DFT results

## Ba4TeI4 in C2/m
HSEsol results
electronic density of states near the Fermi level (within about 0.2 eV): 0.360 states/eV per atom

## K<sub>2</sub>B<sub>2</sub>S<sub>7</sub> in P-1, neutral point defect Vac<sub>K</sub>, 44-atom cell, from the pure elements
hybrid DFT (HSE06) results
remark: doubtful: it includes the strain energy of another functional's geometry
E<sub>f</sub>: 4.0 eV

## (100) AgZnPS<sub>4</sub> surface in I-4, 14.2 Å film
hybrid DFT (HSE06) results
calculated E<sub>gap</sub>: 3.6 eV
experimental value: bulk AgZnPS4 (phase not stated): band gap = 2.76 eV

## A15 W<sub>3</sub>Si in Pm-3n, neutral point defect Vac<sub>W</sub>, 32-atom cell, Si-rich
DFT-PBEsol results
E<sub>f</sub>: 1.7 eV

## HfSi2O6 in C2/c, neutral O vacancy (site 1 of 3), 36-atom cell
hybrid DFT (HSE06) results
largest atomic shift in the host crystal: 0.232 Å

## MnRh<sub>4</sub>NiGa<sub>2</sub> in P4/mmm, neutral point defect Vac<sub>Ga</sub> (site 1 of 2), 32-atom cell
BEEF-vdW results
electronic density of states near the Fermi level (within about 0.4 eV): 0.855 states/eV per atom
degree of spin polarisation around E<sub>F</sub>: 5.19 %
cell spin magnetic moment: 24.18 Bohr magnetons
largest local magnetic moment (spin contribution): 3.497 Bohr magnetons

## AlBNP in P3m1
hybrid DFT (HSE06) results
calculated E<sub>gap</sub>: 2.1 eV

## (100) Y<sub>3</sub>IrO surface in Cmcm, 3.7 Å film
DFT (r2SCAN) results
surface energy γ: 0.9 J/m2

## HfPd<sub>9</sub>Sn<sub>2</sub> in P4/mmm, point defect Bi<sub>Sn</sub>, 1 in 4
DFT-PBEsol results
electronic density of states near the Fermi level (within about 0.4 eV): 0.256 states/eV per atom

## Ta<sub>3</sub>Nb<sub>2</sub>VC<sub>6</sub> in C2/m, neutral point defect Va<sub>C</sub> (site 2 of 2), 36-atom cell
DFT (r2SCAN) results
electronic density of states near the Fermi level (within about 0.4 eV): 0.383 states/eV per atom

## Hf<sub>3</sub>SnO<sub>8</sub> in P2, point defect P<sub>O</sub> (site 1 of 4), 1 in 16
DFT (r2SCAN) results
ΔE<sub>sub</sub>: 8.9 eV

## Hf<sub>2</sub>PtSe<sub>4</sub>Te<sub>2</sub>, neutral point defect Pt<sub>Se</sub> (site 3 of 4) in a sheet, 27-atom cell
hybrid DFT (HSE06) results
calculated widest gap in the density of states around E<sub>F</sub>: 0.476 eV
calculated energy separation between the highest filled and lowest empty states: 0.476 eV